B3LYP predicts that ordered Si0.75Ge0.25C (space group P-43m) (remark: doubtful: it includes the strain energy of another functional's geometry) has an enthalpy of mixing ΔH_mix from the F-43m end members SiC and GeC of 7.462 meV/atom.